Calculated properties

formula	space group	method	ΔEf [eV atom⁻¹]
triclinic Sr2TlInBr2Cl4	P1	PBEsol	-1.8
Cs2Y2MgZnSe6	Amm2	PET-OMAD-S (machine-learned potential)	-1.5